Simulation summary

* Al2O3 on cation-terminated In0.5Ga0.5As(001), Al atom (bonded to 4 O at 1.73 to 1.96 Å; 2.2 Å from the defect's centre; 1.7 Å into the amorphous Al2O3 from the interface) at an O vacancy (charge +2; 3.3 Å into the amorphous Al2O3 from the interface) in a stack: DFT-HSE06 (remark: one small model of the interface; the alloy is an ordered stand-in) IAO-derived net atomic charge q(Al) in the ground state 1.36 e